DFT results

r²SCAN+rVV10 predicts that the etch step (*Si)SiBr3 + HBr(g) → *SiH + SiBr4(g) (HBr breaking the last Si-Si back bond; once the site has reacted with 2 HBr) on Si(100)-2×1 with the dangling bond of every dimer atom saturated by one H (1.18 nm² cell) (remark: may include the relief of strain in an etched pit) has a change in outward dipole moment per cell after the reaction step and removal of any gaseous product, relative to the surface before the step of 0.18 e Å.